Sr5Cr5Si6 in Cm
functional: DFT-PBEsol
volume per atom: 23.8 Å^3/atom

Fe3Co2Mn in P4/mmm, lattice fixed to that of Fe3Co2Pt
functional: DFT-PBE
net magnetic moment μ: 2.43 μB per atom